Computed values

We ran DFT-r2SCAN on NaMnGe in P4/nmm and found that its density is 3.82 g/cm^3, its E_hull (compound itself excluded from the hull) is -17 meV per atom, its cohesive energy (E_coh) is 2.91 eV per atom and its DOS at the Fermi level is 0.41 per eV per atom.

When HfMo3O6 in C2/m is calculated with DFT-r2SCAN, the density is 7.62 g/cm^3, the E_hull (compound itself excluded from the hull) is 159 meV per atom and the cohesive energy (E_coh) is 6.28 eV per atom.